formula & space group & system & functional & remark & ⁹¹Zr isotropic hyperfine coupling constant [MHz] \\
\hline
ordered Hf0.5Zr0.5O2 & No. 7 & F at the O position adjacent to Si at the Hf position, polar orthorhombic phase, Hf and Zr in alternate (001) planes, charge 0, spin 1/2, on the O site with 2 Hf and 1 Zr at a mean 2.11 Å, about C1 symmetry, nucleus: Zr with 7 O at 2.10 to 2.29 Å, 3.3 Å from the atom with the most spin & DD-PBE0 on HSE06 geometries & this charge is never the stable one; the isotropic part is numerically unsure by about 3 MHz; the isotropic part lacks core polarization & -6.18 \\